Computed values

Within r2SCAN meta-GGA, (Al2O3)0.331(SiO2)0.425(B2O3)0.142(P2O5)0.102 glass (remark: a learned potential made the glass) is found to have an ε(0) of 4.949.
Within r2SCAN meta-GGA, Ga2O3–In2O3 glass (50 mol% Ga2O3, 50 mol% In2O3) (remark: a learned potential made the glass) is found to have an ε(0) of 14.004.
HfO2-ZrO2 glass (molar ratio 86:14) was studied in r2SCAN meta-GGA (remark: a learned potential made the glass), where its ε(0) equals 19.795.
Within r2SCAN meta-GGA, (ZrO2)0.561(Sc2O3)0.134(HfO2)0.22(Al2O3)0.085 glass (remark: a learned potential made the glass) is found to have an ε(0) of 19.882.
Within r2SCAN meta-GGA, HfO2–TiO2–ZrO2 glass (51 mol% HfO2, 39 mol% TiO2, 10 mol% ZrO2) (remark: a learned potential made the glass) is found to have an ε(0) of 21.487.
Within r2SCAN meta-GGA, SiO2–GeO2 glass (77 mol% SiO2, 23 mol% GeO2) (remark: a learned potential made the glass) is found to have an ε(0) of 4.176.
Within r2SCAN meta-GGA, In2O3-Ga2O3 glass (molar ratio 94:6) (remark: a learned potential made the glass) is found to have an ε(0) of 15.035.
Within r2SCAN meta-GGA, amorphous As44Ge22Se34 (remark: a learned potential made the glass) is found to have an ε(0) of 13.245.